DFT results

1. orthorhombic cobalt vanadium oxide Co2V2O7 [Fdd2]: hybrid DFT (HSE06) mean altermagnetic splitting in HSE06 0.058 eV
2. Li2NiGeO4 [Imma]: hybrid DFT (HSE06) mean altermagnetic splitting in HSE06 0.059 eV
3. MnFeF6 [C2/c]: hybrid DFT (HSE06) mean altermagnetic splitting in HSE06 0.129 eV
4. tetragonal SrCuO2: a test of r2SCAN+U's magnetic order (no splitting calculated) (remark: not an altermagnet) mean altermagnetic splitting in HSE06 0.000 eV
5. orthorhombic NaCrP2S6 [Fdd2]: a test of r2SCAN's magnetic order (no splitting calculated) mean altermagnetic splitting in HSE06 0.000 eV
6. triclinic iron vanadium oxide Fe2VO5 [P-1]: a test of r2SCAN+U's magnetic order (no splitting calculated) (remark: not an altermagnet) mean altermagnetic splitting in HSE06 0.000 eV
7. orthorhombic Ba4Mn2TaSbO11F [Cmc2_1]: a test of r2SCAN's magnetic order (no splitting calculated) (remark: not an altermagnet) mean altermagnetic splitting in HSE06 0.000 eV
8. monoclinic silver iron fluoride AgFe4F14 [P2_1/c]: hybrid DFT (HSE06) mean altermagnetic splitting in HSE06 0.115 eV